Calculated properties

- trigonal Ge₂Sc₂Te₅ [P3̄m1], neutral Ge vacancy, pure-element reservoirs, 36-atom supercell: PET-OMAD-S (machine-learned potential) (remark: doubtful: it includes the strain energy of another functional's geometry) formation energy 0.20 eV
- rhombohedral O₃ScY [R3c], neutral Y vacancy, pure-element reservoirs, 30-atom supercell: PET-OMat-S (machine-learned potential) formation energy 12.73 eV